First-principles data

CrB-type scandium monosilicide, +3% biaxial (100) strain at constant perpendicular cell length by rSCAN -> DOS within ~0.2 eV of E$_F$ 0.524 states/eV per atom, mean carrier speed at the Fermi energy 4.414 10⁵ m/s
Y$_4$AuHg [P4/mmm], same cell size and shape as Y$_4$AuZn by DFT-r2SCAN -> DOS within ~0.2 eV of E$_F$ 1.651 states/eV per atom, arithmetic mean of the Voigt and Reuss shear moduli 26.26 GPa, VRH-averaged elastic modulus E 69.35 GPa, elastic modulus C$_{11}$ 98.31 GPa, elastic modulus C$_{12}$ 47.60 GPa, elastic modulus C$_{13}$ 53.44 GPa
Ga$_2$B$_3$As$_3$Sb$_2$ [Imm2] by DFT-r2SCAN -> DOS within ~0.2 eV of E$_F$ 0.035 states/eV per atom
TiCoNiZn [F-43m] by DFT-PBEsol -> DOS within ~0.2 eV of E$_F$ 0.872 states/eV per atom, mean carrier speed at the Fermi energy 2.752 10⁵ m/s